Formula  Space group  Case  Functional  Remark  Result
wurtzite AlN  P63mc  Ga on Al's site next to a vacancy of N, net spin 0 μB at charge +3 and 1 μB at charge +2  DD-r2SCAN + one-dimensional multiphonon theory with HSE06 coupling  other routes probably dominate; the repulsion is overstated; such values missed their lab check badly, and real capture can be far faster  hole capture cross section by direct multiphonon emission at 300 K for the defect in charge state +2 1.2e-21 cm²
HCOO on Ru(0001) at an initial Cp coverage of 1.3 nm⁻²  -  surface cell area 1.59 nm²  rev-vdW-DF2  -  closest O(ads)–Ru(surf) contact 2.12 Å; intramolecular O–C bond length of the adsorbed species 1.27 Å; intramolecular C–H bond length of the adsorbed species 1.11 Å